First-principles data

compound & symmetry & system & method & remark & result \\
\hline
cubic CrMo & Pm$\bar{3}$m & (110)-oriented surface, 10.5 Å film & HSE06 & doubtful: it includes the strain energy of another functional's geometry & surface energy 3.49 J/m² \\
Ni2CuSb & Fm-3m & (110) surface, 8.3 Å film & HSE12s+SOC & - & calculated band gap 0.00 eV \\